PdTi<sub>11</sub>O<sub>24</sub> (C222, #21) by r2SCAN+U → volume 12 Å³/atom
Sr21B6N20 (Pm) by r2SCAN → volume 18 Å³/atom
Hf<sub>2</sub>ZrN<sub>4</sub> (I-42d, #122) by r2SCAN → volume 11 Å³/atom
stannic chloride (P2<sub>1</sub>/c, #14) by r2SCAN+rVV10 → volume 30 Å³/atom